Calculations on Ca$_3$Cl$_8$In$_2$ in R$\bar{3}$m with r2SCAN+rVV10 yield a magnetic moment per atom of 0.00 μB per atom.
With r²SCAN, we obtain for GaHo$_2$Rh$_3$ in P$\bar{3}$m1 (remark: 4f moments left out) a magnetic moment per atom of 0.00 μB per atom.
With r2SCAN+rVV10, we obtain for DySCl in P21/c (remark: 4f moments left out) a magnetic moment per atom of 0.00 μB per atom.
With optB86b-vdW, we obtain for AsS2 in C2/m a magnetic moment per atom of 0.00 μB per atom.
Calculations on Al$_4$C$_4$Hf in P$\bar{3}$m1 with revTPSS yield a magnetic moment per atom of 0.00 μB per atom.
With r2SCAN+rVV10, we obtain for CaZn$_2$ in Imma a magnetic moment per atom of 0.00 μB per atom.
Calculations on Ag$_2$GeHgS$_4$ in I$\bar{4}$2m with r²SCAN yield a magnetic moment per atom of 0.00 μB per atom.
With OFR2, we obtain for B2 MnZn in Pm$\bar{3}$m a magnetic moment per atom of 0.00 μB per atom.
Calculations on KAg2BiS3 in P-1 with r2SCAN+rVV10 yield a magnetic moment per atom of 0.00 μB per atom.
With r2SCAN+rVV10, we obtain for tarapacaite (CrK$_2$O$_4$) a magnetic moment per atom of 0.00 μB per atom.
Calculations on Y4Bi8Ta3SbO28 in P2/m with r2SCANh yield a magnetic moment per atom of 0.00 μB per atom.
Calculations on Nb$_2$Si in Pnma with r²SCAN yield a magnetic moment per atom of 0.00 μB per atom.
Calculations on Hg$_3$Mg$_8$PdS$_{12}$ in P1 with r²SCAN yield a magnetic moment per atom of 0.00 μB per atom.
With r²SCAN, we obtain for CaP$_2$Zr in I4$_1$/amd a magnetic moment per atom of 0.00 μB per atom.
With r²SCAN, we obtain for FeGd$_7$O$_{16}$Sc$_8$ in R$\bar{3}$m (remark: the magnetic order is undecided) a magnetic moment per atom of 0.00 μB per atom.
Calculations on BaSc2Si3O10 in P21/m with r²SCAN yield a magnetic moment per atom of 0.00 μB per atom.